Calculated properties

YSc<sub>3</sub>Ga<sub>2</sub>N<sub>6</sub> (Pmm2, #25) was studied in PBE, where its mass density equals 5.330 g/cm³, its average nearest-neighbor distance ⟨d<sub>NN</sub>⟩ equals 2.206 Å, its lattice parameter a equals 3.186 Å, its unit-cell parameter b equals 4.618 Å, its c-axis length equals 9.471 Å and its mean Ga-site bond distance (CN = 6) equals 2.239 Å.

Within r²SCAN, Na2SnCl6 (Fm-3m) is found to have a mass density of 2.651 g/cm³, an average nearest-neighbor distance ⟨d<sub>NN</sub>⟩ of 2.662 Å, a lattice parameter a of 9.815 Å and a mean Na-site bond distance (CN = 12) of 3.470 Å.

Within PBE, LaNbO4 (Cmmm) is found to have a mass density of 5.469 g/cm³, an average nearest-neighbor distance ⟨d<sub>NN</sub>⟩ of 2.059 Å, a lattice parameter a of 7.267 Å, a unit-cell parameter b of 7.475 Å, a c-axis length of 3.307 Å and a mean La-site bond distance (CN = 6) of 2.401 Å. Experiment gives LaNbO4 (monoclinic, C2/c) a density of 5.906 g/cm³ (powder, X-ray density, XRD unit cell).

Lu4HfO4Se4 (C2/m) was studied in PBE, where its mass density equals 8.601 g/cm³, its average nearest-neighbor distance ⟨d<sub>NN</sub>⟩ equals 2.339 Å, its lattice parameter a equals 15.38 Å, its unit-cell parameter b equals 3.665 Å, its c-axis length equals 9.682 Å and its lattice parameter β (conventional cell) equals 117.1 °.

Within PBE+D3(BJ), Al2SeS (P3m1) is found to have a mass density of 2.986 g/cm³, an average nearest-neighbor distance ⟨d<sub>NN</sub>⟩ of 2.385 Å, a lattice parameter a of 3.641 Å and a mean Al-site bond distance (CN = 4) of 2.431 Å.

Within r²SCAN, ScRuZn<sub>2</sub> (Fm-3m, #225) is found to have a mass density of 7.605 g/cm³, an average nearest-neighbor distance ⟨d<sub>NN</sub>⟩ of 2.697 Å, a lattice parameter a of 6.229 Å and a mean Zn-site bond distance (CN = 8) of 2.697 Å.

In<sub>4</sub>SbBi<sub>3</sub> (I4mm, #107) was studied in PBE, where its mass density equals 8.086 g/cm³ and its average nearest-neighbor distance ⟨d<sub>NN</sub>⟩ equals 3.105 Å.

Within PBE, Cu<sub>2</sub>PtNi (P3m1, #156) is found to have a mass density of 12.22 g/cm³, an average nearest-neighbor distance ⟨d<sub>NN</sub>⟩ of 2.564 Å, a lattice parameter a of 2.655 Å, a c-axis length of 8.474 Å and a mean Cu-site bond distance (CN = 12) of 2.621 Å.

Cd<sub>2</sub>Hg<sub>2</sub>ZnTe<sub>5</sub> (Imm2, #44) was studied in PBEsol, where its mass density equals 6.658 g/cm³, its average nearest-neighbor distance ⟨d<sub>NN</sub>⟩ equals 2.767 Å, its lattice parameter a equals 4.544 Å, its unit-cell parameter b equals 4.549 Å, its c-axis length equals 32.08 Å and its mean Te-site bond distance (CN = 4) equals 2.783 Å.

Zr4Co7Ge6 (Im-3m) (+3% uniaxial strain along [001]) was studied in PBE, where its mass density equals 8.119 g/cm³, its average nearest-neighbor distance ⟨d<sub>NN</sub>⟩ equals 2.512 Å, its shortest bond length from Ge to its first coordination sphere equals 2.416 Å, its longest Ge bond length in the first coordination shell equals 2.895 Å and its mean ε<sub>trans</sub> equals -0.804 %.

Within PBE, GaSbN<sub>2</sub> (P3m1, #156) (under 0.5 GPa) is found to have a mass density of 5.480 g/cm³, an average nearest-neighbor distance ⟨d<sub>NN</sub>⟩ of 2.033 Å and a mean Sb-site bond distance (CN = 4) of 2.440 Å.

CoF<sub>3</sub> (R-3c, #167) was studied in PBE, where its mass density equals 4.060 g/cm³. As measured, CoF3 (R-3c) has a density of 3.88 g/cm³ (hexagonal).

ordered SnS<sub>0.5</sub>Se<sub>1.5</sub> (P-3m1, #164) (P-3m1 chemical order, 12% hetero-pairs) was studied in r²SCAN+D3(BJ), where its mass density equals 5.512 g/cm³, its average nearest-neighbor distance ⟨d<sub>NN</sub>⟩ equals 2.670 Å, its lattice parameter a equals 3.785 Å and its c-axis length equals 24.60 Å.

Lu4IrAuAg2 (R-3m) was studied in PBEsol, where its mass density equals 13.38 g/cm³, its average nearest-neighbor distance ⟨d<sub>NN</sub>⟩ equals 2.915 Å, its lattice parameter a equals 4.859 Å, its c-axis length equals 23.76 Å and its mean Ir-site bond distance (CN = 8) equals 2.927 Å.

Within PBE, Na3NbO8 (I-42m) is found to have a mass density of 3.074 g/cm³, an average nearest-neighbor distance ⟨d<sub>NN</sub>⟩ of 1.764 Å, a lattice parameter a of 6.214 Å and an average first-shell bond length around the Na site of 2.761 Å.

Within PBEsol, InB5As6 (Cm) (remark: doubtful) is found to have a mass density of 5.478 g/cm³.